Computed values

* amorphous HfO2 with 6.7 OH per nm², reaction O-H* + Ru(tmm)(CO)3 → O-Ru(CO)3(tmm·H)* (Ru(tmm)(CO)3 = tricarbonyl(trimethylenemethane)ruthenium) at a full inhibitor layer of bis(dimethylamino)dimethylsilane (bound by SiMe2(NMe2)2 + H* → SiC4H12N* + C2H7N; 1.7 per nm²), 1.19 nm² cell: optB88-vdW//r2SCAN+rVV10 (remark: not checked against measurements; one patch of a glass that a learned potential made) transition-state energy (relative to the separated reactants) 1.44 eV, activation barrier (from the adsorbed state) 2.14 eV, shift of the transition-state energy by the inhibitor (inhibited less uninhibited surface, each at its best site) 1.18 eV, reaction energy (from the separated reactants to the adsorbed products) 0.91 eV
* pristine TiN(100), reaction [C2F3O2]* + MoO2Cl2 → Cl* + [C2F3O2]MoO2Cl* at a full inhibitor layer of CF3COOH (bound by CF3COOH → C2O2F3* + ½ H2; 5.6 per nm²), less one molecule per cell,, supercell area of 1.78 nm²: rev-vdW-DF2//r2SCAN+rVV10 (remark: not checked against measurements; an unconfirmed saddle) transition-state energy (relative to the separated reactants) 1.65 eV, activation barrier (from the adsorbed state) 2.94 eV
* OH-terminated amorphous Al2O3 (7.2 OH nm⁻²), reaction Mo(CO)6 → Mo(CO)5* + CO at a full inhibitor layer of CF3COOH (bound by CF3COOH + OH* → C2O2F3* + H2O; 3.6 per nm²), less one molecule per cell,, supercell area of 1.11 nm²: r2SCAN+rVV10 (remark: not checked against measurements; one patch of a glass that a learned potential made; the slab has a lower form) transition-state energy (relative to the separated reactants) 0.65 eV, activation barrier (from the adsorbed state) 1.71 eV, reaction energy (from the separated reactants to the adsorbed products) 0.29 eV, reaction energy (from the separated reactants to the separated products) 0.46 eV
* OH-terminated amorphous SiO2 (4.1 OH nm⁻²), reaction [C4H9O3P]H* + HfCl4 → [C4H9O3P]HfCl3* + HCl at a full inhibitor layer of butylphosphonic acid (bound by BuPO3H2 + OH* → PC4H10O3* + H2O; 3.4 per nm²), supercell area of 1.45 nm²: r2SCAN+rVV10 (remark: not checked against measurements; an unconfirmed saddle; one patch of a glass that a learned potential made; the slab has a lower form) transition-state energy (relative to the separated reactants) -1.15 eV, activation barrier (from the adsorbed state) 0.86 eV
* Cu2O(100) slab with 5.6 bridge-bonded OH per nm² (native Cu oxide model), reaction Zr(NMe2)4 → Zr(NMe2)3* + NMe2* (with further changes of bonds; Zr(NMe2)4 = tetrakis(dimethylamido)zirconium), supercell area of 1.43 nm²: optB88-vdW//r2SCAN+rVV10 (remark: r2SCAN+rVV10 missed its lab check on barriers; crowded by its periodic images; the saddle may be that of another motion) transition-state energy (relative to the separated reactants) -0.95 eV
* amorphous Si3N4 with 4.3×10¹⁴ cm⁻² NH2 and 4.3×10¹⁴ cm⁻² NH, reaction [C2H3O2]* + WF6 → F* + [C2H3O2]WF5 at a full inhibitor layer of acetic acid (bound by AcOH + NH2* → C2H3O2* + NH3; 4.3 per nm²), supercell area of 1.16 nm²: optB88-vdW//r2SCAN+rVV10 (remark: not checked against measurements; a higher saddle may lie on the way; from a constrained structure, not a true saddle; its edge-sharing tetrahedra may be unusually reactive; one patch of a glass that a learned potential made; the slab has a lower form) transition-state energy (relative to the separated reactants) 0.82 eV, activation barrier (from the adsorbed state) 1.39 eV
* pristine Mo(110), reaction Mo(PhEt)2 → Mo(PhEt)* + PhEt* (Mo(PhEt)2 = bis(ethylbenzene)molybdenum) at a full inhibitor layer of pyridine (bound by pyridine → C5H4N* + ½ H2; 4.6 per nm²), supercell area of 1.54 nm²: rev-vdW-DF2//r2SCAN+rVV10 (remark: not checked against measurements; a structure isn't fully relaxed; a surface atom is drawn up, over an unknown barrier; from a constrained structure, not a true saddle) transition-state energy (relative to the separated reactants) 6.38 eV, activation barrier (from the adsorbed state) 7.05 eV, shift of the transition-state energy by the inhibitor (inhibited less uninhibited surface, each at its best site) 9.28 eV
* pristine C54-TiSi2(001), reaction MoCl5 → MoCl4* + Cl* at a full inhibitor layer of trimethoxy(propyl)silane (bound by Si(nPr)(OMe)3 → SiC5H13O2* + CH3O*; 1.3 per nm²), less one molecule per cell,, supercell area of 1.57 nm²: optB88-vdW//r2SCAN+rVV10 (remark: not checked against measurements; from a constrained structure, not a true saddle; the slab has a lower form) transition-state energy (relative to the separated reactants) -7.47 eV, activation barrier (from the adsorbed state) 0.11 eV, shift of the transition-state energy by the inhibitor (inhibited less uninhibited surface, each at its best site) -0.67 eV
* OH-terminated amorphous TiO2 (4.1 OH nm⁻²), reaction [C5H5N]H* + HfCl4 → [C5H5N]HfCl3* + HCl at a full inhibitor layer of pyridine (bound by pyridine + H* → C5H6N*; 1.4 per nm²), supercell area of 1.46 nm²: r2SCAN+rVV10 (remark: not checked against measurements; a lower path may exist; an unconfirmed saddle; one patch of a glass that a learned potential made; the reference layer relaxed to a lower form) transition-state energy (relative to the separated reactants) -0.06 eV, activation barrier (from the adsorbed state) 1.58 eV
* pristine W(110), reaction HfCl4 → HfCl3* + Cl* at a full inhibitor layer of acetic acid (bound by AcOH → C2H3O2* + ½ H2; 7.4 per nm²), supercell area of 1.48 nm²: optB88-vdW//r2SCAN+rVV10 (remark: not checked against measurements; from a constrained structure, not a true saddle; the inhibitors move aside, over an unknown barrier; the top may be a constrained point on the way into the layer) transition-state energy (relative to the separated reactants) 0.80 eV, activation barrier (from the adsorbed state) 1.80 eV, shift of the transition-state energy by the inhibitor (inhibited less uninhibited surface, each at its best site) 3.25 eV
* pristine Ru(0001), reaction [C5H6O2]H* + TiCl4 → [C5H6O2]TiCl3* + HCl at a full inhibitor layer of acetylacetone (enol) (bound by Hacac → C5H7O2* + ½ H2; 2.5 per nm²), supercell area of 1.57 nm²: r2SCAN+rVV10 (remark: not checked against measurements; the top may be a constrained point on the way into the layer) transition-state energy (relative to the separated reactants) -0.54 eV
* vitreous As2Se3, reaction As-Se + H2O → As-OH + H-Se of one molecule with one As-Se bond, averaged over 3 representative bonds: r2SCAN on r2SCAN+rVV10 geometries (remark: barely checked against measurements; a learned potential made the glass; probably about 0.2 eV too low, to judge by coupled cluster on molecules; at some sites the attacked bond doesn't fully break) transition-state energy (relative to the free gas and the empty glass) 1.46 eV, activation barrier (from the molecule's lowest state beside the bond) 1.52 eV
* amorphous SiO2 containing one OH for every six silicon atoms (simulated as Si36O75H6), reaction Si-OH + NH3 → Si-NH2 + H2O of one molecule with one Si-OH bond, single site chosen for a low-energy product: bond length 1.62 Å, Si under attack bound to 4 O, departing O bound to 1 H and 1 Si with a bond angle of 114°: rev-vdW-DF2 on r2SCAN+rVV10 geometries (remark: barely checked against measurements; the glass is a bond-switching model; probably about 0.2 eV too low, to judge by coupled cluster on molecules; the highest of 2 saddles) transition-state energy (relative to the free gas and the empty glass) 1.11 eV
* organosilicate glass (SiCOH) with CH3/Si = 2/3 (Si27C18O45H54 model), reaction Si-CH3 + H2S → Si-SH + CH4 of one molecule with one Si-CH3 bond, attack at the Si of one SiO3C1 unit, 1.83 Å bond picked for low saddle-point energy, leaving C attached to 3 H and 1 Si at 111°, 111° and 111° to this bond: r2SCAN on r2SCAN+rVV10 geometries (remark: barely checked against measurements; the glass is a bond-switching model; probably about 0.2 eV too low, to judge by coupled cluster on molecules) transition-state energy (relative to the free gas and the empty glass) 2.27 eV, activation barrier (from the molecule's lowest state beside the bond) 2.18 eV
* pristine Cu(111), reaction Hf(NO3)4 → HfN4O12* (with its ring open) at a full inhibitor layer of acetylacetone (enol) (bound by Hacac → C5H7O2* + ½ H2; 2.7 per nm²), supercell area of 1.48 nm²: r2SCAN+rVV10 (remark: not checked against measurements; the inhibitors move aside, over an unknown barrier) transition-state energy (relative to the separated reactants) -1.76 eV, activation barrier (from the adsorbed state) 0.11 eV, reaction energy (from the separated reactants to the adsorbed products) -3.48 eV
* amorphous carbon-doped silicon oxide (SiCOH) with a methyl/Si molar ratio of unity (represented by Si22C22O33H66), reaction Si-O + HF → Si-F + H-O of one molecule with one Si-O bond, lowest value found among bonds of this type: PBE0-D3(BJ) on r2SCAN+rVV10 geometries (remark: barely checked against measurements; the glass is a bond-switching model; probably about 0.2 eV too low, to judge by coupled cluster on molecules; a higher saddle may lie on the way) transition-state energy (relative to the free gas and the empty glass) 0.70 eV
* amorphous Si2N2O, reaction Si-N + HBr → Si-Br + H-N of one molecule with one Si-N bond, at one 1.72 Å bond picked for a low transition state, with the attacked Si bonded to 1 O and 3 N, and the leaving N to 3 Si at angles of 87° and 122° to the bond: PBE0-D3(BJ) on r2SCAN+rVV10 geometries (remark: barely checked against measurements; a learned potential made the glass; probably about 0.2 eV too low, to judge by coupled cluster on molecules; the highest of 2 saddles; the attacked bond doesn't fully break) transition-state energy (relative to the free gas and the empty glass) 0.48 eV, activation barrier (from the molecule's lowest state beside the bond) 0.25 eV
* a-SiOCN containing 11 at.% H (Si40O40N18C10H14 cell), reaction Si-O + NH3 → Si-NH2 + H-O of one molecule with one Si-O bond, for one 1.63 Å bond taken as typical, with O (2-fold coordinated by Si, bond angle 114°) displaced from the attacked Si (coordinated to 1 O, 2 N and 1 C): r2SCAN+rVV10 (remark: barely checked against measurements; the glass is a bond-switching model; probably about 0.2 eV too low, to judge by coupled cluster on molecules) transition-state energy (relative to the free gas and the empty glass) 2.13 eV, activation barrier (from the molecule's lowest state beside the bond) 2.88 eV
* hydroxylated monoclinic ZrO2 (-111) surface with a bridging OH density of 4.5 nm⁻², reaction O-H* + Mo(NtBu)2(NMe2)2 → O-Mo(NtBu)2(NMe2)* + HNMe2 (Mo(NtBu)2(NMe2)2 = bis(tert-butylimido)bis(dimethylamido)molybdenum), supercell area of 1.33 nm²: ωB97M-V//r2SCAN+rVV10 (remark: r2SCAN+rVV10 missed its lab check on barriers; a lower path may exist) transition-state energy (relative to the separated reactants) -1.56 eV
* hydroxylated (0001) surface of wurtzite ZnO with 5.6 bridging OH groups per nm², reaction Hf(NMe2)4 → Hf(NMe2)3* + NMe2* (with further changes of bonds; Hf(NMe2)4 = tetrakis(dimethylamido)hafnium), supercell area of 1.08 nm²: rev-vdW-DF2//r2SCAN+rVV10 (remark: r2SCAN+rVV10 missed its lab check on barriers; crowded by its periodic images; the polar slab has an unscreened field; the saddle may be that of another motion) transition-state energy (relative to the separated reactants) -2.50 eV
* disordered RuO2 layer on Ru(0001), with 3.8 OH per nm² (a model of ruthenium's native oxide), reaction O-H* + Ru(tmm)(CO)3 → O-Ru(CO)3(tmm·H)* (Ru(tmm)(CO)3 = tricarbonyl(trimethylenemethane)ruthenium) at a full inhibitor layer of (dimethylamino)trimethylsilane (bound by SiMe3(NMe2) + H* → SiC3H9* + C2H7N; 2.5 per nm²), 1.57 nm² cell: optB88-vdW//r2SCAN+rVV10 (remark: not checked against measurements; a surface atom is drawn up, over an unknown barrier; from a constrained structure, not a true saddle; its electronic state is in doubt; one patch of a glass that a learned potential made; the true top may be higher) transition-state energy (relative to the separated reactants) 1.57 eV, activation barrier (from the adsorbed state) 2.24 eV, shift of the transition-state energy by the inhibitor (inhibited less uninhibited surface, each at its best site) 1.75 eV
* amorphous SiCN:H dielectric whose H atomic fraction is 39% (represented by Si36N22C28H54), reaction Si-N + NH3 → Si-NH2 + H-N of one molecule with one Si-N bond, for one typical Si–N bond of length 1.72 Å, Si bound to 2 N and 2 C, departing N bound to 3 Si, Si–N–Si angles of 113° and 121° to this bond: r2SCAN on r2SCAN+rVV10 geometries (remark: barely checked against measurements; the glass is a bond-switching model; probably about 0.2 eV too low, to judge by coupled cluster on molecules; the attacked bond doesn't fully break; a higher saddle may lie on the way) transition-state energy (relative to the free gas and the empty glass) 2.40 eV, activation barrier (from the molecule's lowest state beside the bond) 2.63 eV
* OSG network (SiCOH) of composition Si32C16O48H32 whose bridging units are 25% CH2, reaction Si-C + H2O → Si-OH + H-C of one molecule with one Si-C bond, a single 1.87 Å bond, picked for its low product energy, between the attacked Si (bound to 2 O, 2 C) and the leaving C (bound to 2 H, 2 Si, angles to the bond 107°, 111°, 116°): r2SCAN+rVV10 (remark: barely checked against measurements; the glass is a bond-switching model; probably about 0.2 eV too low, to judge by coupled cluster on molecules) transition-state energy (relative to the free gas and the empty glass) 1.70 eV, activation barrier (from the molecule's lowest state beside the bond) 2.22 eV
* Si44N62H26 model of a-SiN:H with 20% hydrogen content, reaction Si-H + NH3 → Si-NH2 + H2 of one molecule with one Si-H bond, averaged over 3 representative bonds: PBE0-D3(BJ) on r2SCAN+rVV10 geometries (remark: barely checked against measurements; the glass is a bond-switching model; probably about 0.2 eV too low, to judge by coupled cluster on molecules; at some sites it includes a lasting rearrangement of the glass) transition-state energy (relative to the free gas and the empty glass) 1.79 eV